Computed values

* Tl in P63/mmc, neutral B interstitial, under -1% of biaxial strain in the (0001) plane, 36-atom cell: DFT (PBE) (remark: doubtful) density of states within about 0.4 eV of the Fermi energy 0.445 states/eV per atom
* VTaNbC3 in P3m1, neutral C interstitial, 24-atom cell: MS2 density of states within about 0.4 eV of the Fermi energy 0.339 states/eV per atom
* ThAu2Al2 in Cmme: r²SCAN+D3(BJ) density of states within about 0.4 eV of the Fermi energy 0.371 states/eV per atom
* LiMoN2 in Cm, Ru substituting for Mo, under +2% of biaxial strain in the (10-10) plane (on the ordered crystal's own axes), 25% Ru: AM05 density of states within about 0.4 eV of the Fermi energy 0.219 states/eV per atom
* Hf3Zr2C2N3 in R3m: WC density of states within about 0.4 eV of the Fermi energy 0.241 states/eV per atom
* Ru3RhAl4 in Im-3m, Rh-site Pt, site fraction 1/4: DFT (LDA) density of states within about 0.4 eV of the Fermi energy 0.610 states/eV per atom
* Heusler LiAg2Sn, Ag-site Cd, 6.25% Cd substitution: DFT (PBE) (remark: doubtful: the k-mesh, or the interpolation on it, may be too coarse) density of states within about 0.4 eV of the Fermi energy 0.251 states/eV per atom
* TaTi3Si4 in Pmmm, neutral Si vacancy defect (site 1 of 2), periodic cell with 32 atoms: DFT (PBE) density of states within about 0.4 eV of the Fermi energy 0.682 states/eV per atom
* CaHfCu7Hg3 in Pm: DFT (PBEsol) density of states within about 0.4 eV of the Fermi energy 0.475 states/eV per atom
* YTaSi2 in Pmc2_1, Ta-site Hf, 12.5% Hf substitution: DFT (PBEsol) density of states within about 0.4 eV of the Fermi energy 0.334 states/eV per atom
* TaMoS2Se2 in P-6m2: PBE+D3(BJ) (remark: doubtful) density of states within about 0.4 eV of the Fermi energy 0.397 states/eV per atom
* TaSi4C5 in P3m1, C-site As (site 5 of 5), site fraction 1/20: GFN1-xTB (tight binding) density of states within about 0.4 eV of the Fermi energy 0.233 states/eV per atom
* TaSiC2 in P3m1, Si-site Sb (site 3 of 3), site fraction 1/9: DFT (LDA) density of states within about 0.4 eV of the Fermi energy 0.362 states/eV per atom
* Ta2WPtSi2Ge2 in Pm: DFT (PBE) density of states within about 0.4 eV of the Fermi energy 0.610 states/eV per atom
* Ru5Pt3 in Pmm2, Au substituting for Pt (site 3 of 3), 8.33% Au: DFT (r2SCAN) density of states within about 0.4 eV of the Fermi energy 1.094 states/eV per atom
* Sc2GaBi3 in P-6m2, neutral native Ga interstitial, periodic cell with 24 atoms: DFT (PBE) density of states within about 0.4 eV of the Fermi energy 0.572 states/eV per atom
* Ge3C in C2/m: DFT (PBE) density of states within about 0.4 eV of the Fermi energy 0.102 states/eV per atom
* ordered Si1.5Ge0.5C in I-4m2: DFT (PBE) density of states within about 0.4 eV of the Fermi energy 0.204 states/eV per atom
* NbWSe3Te in P3m1: vdW-DF-cx (remark: doubtful) density of states within about 0.4 eV of the Fermi energy 0.483 states/eV per atom
* InMnO3 in P6_3/mmc, neutral O vacancy defect (3-fold site), periodic cell with 30 atoms: DFT (PBEsol) (remark: not the ground state) density of states within about 0.4 eV of the Fermi energy 0.195 states/eV per atom, spin polarization around the Fermi energy 0.23 %, total magnetic moment per cell 23.14 Bohr magnetons, largest local magnetic moment (spin contribution) 3.614 Bohr magnetons
* Ti2CN in R-3m: DFT (LDA) density of states within about 0.4 eV of the Fermi energy 0.324 states/eV per atom
* ZrNi4As2 in P4_2/mnm, Ni-site Al, 12.5% Al substitution: DFT (PBE) density of states within about 0.4 eV of the Fermi energy 0.564 states/eV per atom
* Ti3Mo3Al11Ga in Cm, dopants on mutually distant sites: DFT (LDA) (remark: doubtful: the cells may differ in a second way, such as a distortion that only some of them made, so their differences needn't come from the stated change) density of states within about 0.4 eV of the Fermi energy 0.623 states/eV per atom
* Nb3B2 in P4/mbm, Hf substituting for Nb (6-fold site), 1 in 18: DFT (PBEsol) density of states within about 0.4 eV of the Fermi energy 0.350 states/eV per atom
* BeCu3O4 in P3m1, O-site N (site 1 of 4), 25% N substitution: DFT (PBEsol) density of states within about 0.4 eV of the Fermi energy 0.608 states/eV per atom
* Ni6InSnBiSb in Pmm2: revPBE density of states within about 0.4 eV of the Fermi energy 0.533 states/eV per atom
* delta-molybdenum mononitride in P6_3mc, Mo-site W (site 1 of 2), site fraction 1/16: DFT (PBEsol) density of states within about 0.4 eV of the Fermi energy 0.401 states/eV per atom
* MoTaS4 in P-6m2, neutral S vacancy defect (next to 3 Mo), periodic cell with 24 atoms: PBE+D3(BJ) density of states within about 0.4 eV of the Fermi energy 0.446 states/eV per atom
* Fe2Co2PdPtMnNi in R3m: DFT (PBE) density of states within about 0.4 eV of the Fermi energy 1.141 states/eV per atom, spin polarization around the Fermi energy -51.11 %, largest local magnetic moment (spin contribution) 3.358 Bohr magnetons, excess enthalpy over a mechanical mixture of R3m Fe2Co2PdPtNi2 and R3m Fe2Co2PdPtMn2 12.65 meV atom⁻¹
* Co4Cu3 in P3m1, Cu-site Ni (site 5 of 6), 5.56% Ni substitution: DFT (PBEsol) density of states within about 0.4 eV of the Fermi energy 0.828 states/eV per atom, spin polarization around the Fermi energy -50.32 %, total magnetic moment per cell 37.62 Bohr magnetons, largest local magnetic moment (spin contribution) 1.629 Bohr magnetons
* Nb3Ir in Pm-3n, neutral Ir vacancy, 32-atom cell: DFT (PBEsol) density of states within about 0.4 eV of the Fermi energy 0.856 states/eV per atom
* Be4CuZn in F-43m, neutral Cu-on-Zn antisite, 48-atom cell: PBE+D3 (remark: doubtful) density of states within about 0.4 eV of the Fermi energy 0.152 states/eV per atom